r2SCAN+rVV10 run on Mn2As2O7 (C2/m) (remark: not the ground state; doubtful: the result may have an error that comes from the set-up or the analysis) finished: maximum site-projected spin moment = 4.372 μ_B
DFT (PBEsol) run on rhombohedral SrMnF6 (#166) finished: maximum site-projected spin moment = 2.689 μ_B, MAE (positive for easy axis) = -0.009 meV atom⁻¹, magneto-crystalline anisotropy energy (MAE) per volume (positive values favour an easy axis) = -0.123 MJ/m³, mL (most magnetic element) = -0.021 μ_B
WC run on VSe (Cmcm) finished: maximum site-projected spin moment = 2.355 μ_B
mTASK run on trigonal MnCr2O8 (#147), two-dimensional (2D) nanosheet, 2-layer stack finished: maximum site-projected spin moment = 3.053 μ_B
TM run on fluorite neptunium dioxide finished: maximum site-projected spin moment = 3.045 μ_B
DFT (PBEsol) run on monoclinic wolframite-type copper tungstate(010) slab (#13), 11.0 Å thin film (remark: not the ground state) finished: maximum site-projected spin moment = 0.638 μ_B
PBEsol+U run on trigonal BaOsCoO6(11-20) slab (#149), 7.6 Å thin film finished: maximum site-projected spin moment = 2.793 μ_B
HSE03 run on tetragonal MnBeSe2 (#115) finished: maximum site-projected spin moment = 4.484 μ_B
hybrid DFT (HSE06) run on hexagonal Nb2Mn3Ge (#194) finished: maximum site-projected spin moment = 3.921 μ_B
hybrid DFT (HSE06) run on monoclinic Mg2OsRuO8 (#3) (remark: doubtful) finished: maximum site-projected spin moment = 1.888 μ_B
PBEsol+D3 run on hexagonal Sr2Zn2Sb2O (#194), point defect Sr_i (q = 0), supercell of 42 atoms finished: maximum site-projected spin moment = 0.000 μ_B
DFT (PBEsol) run on ScZrRuCo (P4mm), (110) surface, 4.5 Å film (remark: doubtful) finished: maximum site-projected spin moment = 0.000 μ_B